First-principles data

## AgGaSeS (I2₁2₁2₁), (1+1) SL
GGA-PBEsol results
mean nearest-neighbour (NN) distance of selenium for a coordination number of 4: 2.518 Å

## Cd4S2TeSe (Pm), 1 + 1 superlattice
GGA-PBEsol results
mean nearest-neighbour (NN) distance of selenium for a coordination number of 4: 2.627 Å
mean nearest-neighbour (NN) distance of tellurium for a coordination number of 4: 2.764 Å

## CdHg₂Zn₃Se₆ (Cm)
r²SCAN results
mean nearest-neighbour (NN) distance of selenium for a coordination number of 4: 2.567 Å